Ni2STe [R3m]; r2SCAN+rVV10; density of states N(E) averaged over approximately EF ± 0.2 eV 0.544 states/eV per atom; average Fermi velocity 5.434 10⁵ m/s
NiAs-type titanium monotelluride [P63/mmc]; GGA-PBE; density of states N(E) averaged over approximately EF ± 0.2 eV 0.787 states/eV per atom
WSiC2 [P63mc]; GGA-PBEsol; density of states N(E) averaged over approximately EF ± 0.2 eV 0.461 states/eV per atom
NiAs-type IrSn; PW91; density of states N(E) averaged over approximately EF ± 0.2 eV 0.424 states/eV per atom; average Fermi velocity 7.040 10⁵ m/s
intermetallic W2IrCu [Pmm2]; GGA-PBEsol; density of states N(E) averaged over approximately EF ± 0.2 eV 0.667 states/eV per atom; average Fermi velocity 3.931 10⁵ m/s
Pb5C4Ge [P3m1]; WC; density of states N(E) averaged over approximately EF ± 0.2 eV 0.229 states/eV per atom
PdTeSe [P3m1]; LDA; density of states N(E) averaged over approximately EF ± 0.2 eV 0.425 states/eV per atom; average Fermi velocity 6.449 10⁵ m/s
C15 ZrFe2, -1.5% uniaxial strain along [110]; GGA-PBEsol; density of states N(E) averaged over approximately EF ± 0.2 eV 0.877 states/eV per atom; spin polarization near the Fermi level -14.30 %; highest spin magnetic moment among all atomic sites 1.731 μ_B; strain energy 2.226 meV/atom; uniaxial stress σ (positive in tension) -3.185 GPa; vs measured: unstrained ZrFe2 (MgCu2 type, Fd-3m): ordered moment = 1.56 μB (for Fe)
NiAl4 [C2/m], at 10 GPa; LDA; density of states N(E) averaged over approximately EF ± 0.2 eV 0.337 states/eV per atom
zirconium tin selenide ZrSnSe4, two-dimensional structure, +2% uniaxial strain in its plane, at right angles to a shortest lattice vector, other dimensions held; optB88-vdW; density of states N(E) averaged over approximately EF ± 0.2 eV 0.231 states/eV per atom; strain energy 2.347 meV/atom; 2D uniaxial stress σ (positive in tension) 0.955 N/m
In3GaBr3 [Pm-3m]; SCAN; density of states N(E) averaged over approximately EF ± 0.2 eV 0.262 states/eV per atom
KGeAsCl2 [P-6m2], at 1.5 GPa; LAK; density of states N(E) averaged over approximately EF ± 0.2 eV 0.975 states/eV per atom
intermetallic Li3Cr2Zn3 [P4mm]; GGA-PBE; density of states N(E) averaged over approximately EF ± 0.2 eV 0.513 states/eV per atom; spin polarization near the Fermi level -13.73 %; highest spin magnetic moment among all atomic sites 3.669 μ_B
ordered Hf0.25Ti0.75Si [Pm], +0.5% biaxial strain in the (001) plane; GGA-PBEsol; density of states N(E) averaged over approximately EF ± 0.2 eV 0.291 states/eV per atom; strain energy 0.585 meV/atom; average in-plane stress (tensile positive) 1.442 GPa
cerium platinum silicide CePtSi2 [Cmcm], +0.5% biaxial strain in the (100) plane; GGA-PBE (remark: doubtful); density of states N(E) averaged over approximately EF ± 0.2 eV 1.470 states/eV per atom
HfTa2C2Si [P3m1], +1.5% shear strain between [0001] and [1-100]; rev-vdW-DF2; density of states N(E) averaged over approximately EF ± 0.2 eV 0.401 states/eV per atom
intermetallic Hf2PtZn [P4mm]; revPBE; density of states N(E) averaged over approximately EF ± 0.2 eV 0.588 states/eV per atom; average Fermi velocity 3.988 10⁵ m/s
IrCoGeSi [P21], -1.5% uniaxial strain along [100]; GGA-PBE (remark: doubtful); density of states N(E) averaged over approximately EF ± 0.2 eV 0.261 states/eV per atom
zinc aluminum telluride, two-dimensional structure; PBE+D3(BJ); density of states N(E) averaged over approximately EF ± 0.2 eV 0.208 states/eV per atom
Ta2CrN3 [P-62m], at 6 GPa; LAK; density of states N(E) averaged over approximately EF ± 0.2 eV 0.225 states/eV per atom; spin polarization near the Fermi level 54.96 %; highest spin magnetic moment among all atomic sites 2.159 μ_B
manganese iron aluminum arsenide MnFeAlAs [P21], +2% uniaxial strain along [100], other dimensions held; LDA; density of states N(E) averaged over approximately EF ± 0.2 eV 0.791 states/eV per atom; spin polarization near the Fermi level -39.59 %; highest spin magnetic moment among all atomic sites 1.868 μ_B
Hf2Ta3C5 [C2/m], on the lattice of Ti2Ta3C5; LDA (VWN); density of states N(E) averaged over approximately EF ± 0.2 eV 0.257 states/eV per atom
tin lead silicide Sn2PbSi5 [Cmm2]; rSCAN; density of states N(E) averaged over approximately EF ± 0.2 eV 0.042 states/eV per atom
titanium niobium vanadium nitride Ti2NbVN4 [R3m]; GGA-PBEsol; density of states N(E) averaged over approximately EF ± 0.2 eV 0.495 states/eV per atom
intermetallic NiV2 [Fm-3m]; GGA-PBE; density of states N(E) averaged over approximately EF ± 0.2 eV 1.939 states/eV per atom; average Fermi velocity 2.291 10⁵ m/s; C11 186.1 GPa; C12 143.8 GPa; C44 -5.09 GPa
palladium platinum phosphide PdPtP [P-62m]; LDA; density of states N(E) averaged over approximately EF ± 0.2 eV 0.574 states/eV per atom
ordered Nb0.5Ta0.5C [P4/mmm], on the lattice of VTaC2; GGA-PBE; density of states N(E) averaged over approximately EF ± 0.2 eV 0.311 states/eV per atom; average Fermi velocity 9.056 10⁵ m/s
Fe2SSe [P4/nmm], +3% biaxial strain in the (001) plane; GGA-PBEsol (remark: doubtful); density of states N(E) averaged over approximately EF ± 0.2 eV 0.635 states/eV per atom
intermetallic BaAl4 [I4/mmm], at 1 GPa; r²SCAN; density of states N(E) averaged over approximately EF ± 0.2 eV 0.250 states/eV per atom; Tm 1413 K; vs measured: BaAl4 (I4/mmm) at ambient pressure: melting point = 1097 °C
lead iron hafnium oxide PbFe2HfO6 [R32]; GGA-PBEsol; density of states N(E) averaged over approximately EF ± 0.2 eV 0.454 states/eV per atom; spin polarization near the Fermi level -78.12 %; highest spin magnetic moment among all atomic sites 2.611 μ_B
PtPdGeSi [P21/m], +1% biaxial strain in the (100) plane, other dimensions held; r²SCAN; density of states N(E) averaged over approximately EF ± 0.2 eV 0.269 states/eV per atom; strain energy 3.194 meV/atom; average in-plane stress (tensile positive) 3.268 GPa
hafnium niobium nitride HfNb2N3 [P-3m1]; GGA-PBE; density of states N(E) averaged over approximately EF ± 0.2 eV 0.413 states/eV per atom